S₄Se₃Sn₄Te (#6) by DFT-LDA (remark: doubtful: it includes the strain energy of another functional's geometry) => ΔE_mix vs. Pmc21 SnSSe and Pmc21 SnSTe 7.642 meV/atom